DFT results

HSE06 run on diamond cubic Si (space group Fd-3m), complex of a substitutional Sb impurity and a substitutional Se impurity, most stable geometry for each charge state (remark: a charge isn't stable at this strain) finished: change in formation energy at +2% biaxial strain in the (001) plane in the most favourable orientation (charge 0) = -305 meV